DFT results

Task: estimate the PBEsol result for Ba2Pd (P4/mmm).
Answer: modulus of elasticity in shear 11 GPa and E 28 GPa